| crystal | space group | case | functional | remark | result |
|---|---|---|---|---|---|
| Ba2PdGe | - | (11-20)-cut slab, with a thickness of about 9 Å, orientation given in the ordered crystal's own axes | DFT (PBEsol) | - | D(E) averaged from about 0.2 eV below to about 0.2 eV above E_F 0.845 states/eV per atom |
| PtB | - | (11-20)-cut slab, thickness ≈ 9 Å, Pd substituted for the outermost Pt | vdW-DF2 | doubtful | D(E) averaged from about 0.2 eV below to about 0.2 eV above E_F 0.294 states/eV per atom |
| NiHfAs2 (001) | Pnma | thickness t = 13.0 Å | DFT (LDA) | - | D(E) averaged from about 0.2 eV below to about 0.2 eV above E_F 0.604 states/eV per atom |
| Co2GaGe (110) | Fm-3m | thickness t = 4.0 Å | DFT (PBEsol) | - | D(E) averaged from about 0.2 eV below to about 0.2 eV above E_F 1.169 states/eV per atom; near-E_F spin polarization -23.68 % |
| Ca3Mg2Al | - | (110)-cut slab, ~11 Å thick | TM | - | D(E) averaged from about 0.2 eV below to about 0.2 eV above E_F 0.832 states/eV per atom |
| NiAgCu2In2 (11-20) | P3m1 | thickness t = 4.4 Å | hybrid DFT (HSE06) | doubtful | D(E) averaged from about 0.2 eV below to about 0.2 eV above E_F 0.288 states/eV per atom |
| La3Pt2Cu4 | C2/m | - | DFT (PBEsol) | - | D(E) averaged from about 0.2 eV below to about 0.2 eV above E_F 0.638 states/eV per atom |
| Pd5AuIn6 (001) | P2/m | thickness t = 20.9 Å | optB88-vdW | - | D(E) averaged from about 0.2 eV below to about 0.2 eV above E_F 0.360 states/eV per atom |
| Ba2SrAg | Pnma | (010) surface, 11.1 Å film | DFT (LDA) | - | D(E) averaged from about 0.2 eV below to about 0.2 eV above E_F 1.431 states/eV per atom |
| Ti2CoIn (110) | C2/m | thickness t = 9.0 Å | r2SCAN+rVV10 | - | D(E) averaged from about 0.2 eV below to about 0.2 eV above E_F 0.737 states/eV per atom |
| CuZnAs | P-3m1 | (0001) surface, 7.2 Å film | DFT (r2SCAN) | - | D(E) averaged from about 0.2 eV below to about 0.2 eV above E_F 0.413 states/eV per atom |
| Sc2Pt2In | P4/mbm | (100) surface, 11.3 Å film | DFT (PBEsol) | doubtful | D(E) averaged from about 0.2 eV below to about 0.2 eV above E_F 0.537 states/eV per atom |
| Sc2Zr3Ni2 (110) | C2/m | thickness t = 9.3 Å | r2SCAN+rVV10 | - | D(E) averaged from about 0.2 eV below to about 0.2 eV above E_F 1.140 states/eV per atom |
| Ni2AuInSb | P3m1 | (11-20) surface, 8.5 Å film | DFT (r2SCAN) | - | D(E) averaged from about 0.2 eV below to about 0.2 eV above E_F 0.522 states/eV per atom |
| TaNb2Mo3 (001) | Pmma | thickness t = 9.6 Å | DFT (r2SCAN) | - | D(E) averaged from about 0.2 eV below to about 0.2 eV above E_F 1.171 states/eV per atom |
| Sc2HfGa | P4/mmm | - | PBEsol+SOC | - | D(E) averaged from about 0.2 eV below to about 0.2 eV above E_F 0.959 states/eV per atom |
| Sc2MnRh3 | Cmmm | - | HSEsol | - | D(E) averaged from about 0.2 eV below to about 0.2 eV above E_F 0.257 states/eV per atom; near-E_F spin polarization -6.20 %; maximum atom-resolved spin moment 4.319 μB |
| Ru2Ir3Zn (110) | P4/mmm | thickness t = 5.7 Å | r2SCAN+SOC | - | D(E) averaged from about 0.2 eV below to about 0.2 eV above E_F 1.075 states/eV per atom |
| Ba3CaMg | Cmcm | - | HSEsol | - | D(E) averaged from about 0.2 eV below to about 0.2 eV above E_F 1.155 states/eV per atom |
| NiSbO2 (010) | C222_1 | thickness t = 8.4 Å | hybrid DFT (HSE06) | - | D(E) averaged from about 0.2 eV below to about 0.2 eV above E_F 0.039 states/eV per atom; near-E_F spin polarization -53.46 %; maximum atom-resolved spin moment 1.167 μB |
| IrRhZnSn | - | (110)-cut slab, thickness ≈ 9 Å, Ru substituted for the outermost Ir | DFT (PBEsol) | doubtful | D(E) averaged from about 0.2 eV below to about 0.2 eV above E_F 0.563 states/eV per atom |
| Ti6CSb2 (101) | Fm-3m | thickness t = 19.1 Å | DFT (PBEsol) | - | D(E) averaged from about 0.2 eV below to about 0.2 eV above E_F 1.058 states/eV per atom |
| LaNiGe2 | Cmcm | - | hybrid DFT (HSE06) | - | D(E) averaged from about 0.2 eV below to about 0.2 eV above E_F 0.362 states/eV per atom |
| LuAg4 | I4/m | - | vdW-DF | - | D(E) averaged from about 0.2 eV below to about 0.2 eV above E_F 0.336 states/eV per atom |